Computed values

Ca3Ga8 (Immm), zinc replacing gallium (site 2 of 4), dopant: Zn, 6.25% | revPBE | average DOS within approximately ±0.4 eV of the Fermi level 0.345 states/eV per atom
HfTe2 (P-3m1) | vdW-DF2 | average DOS within approximately ±0.4 eV of the Fermi level 0.263 states/eV per atom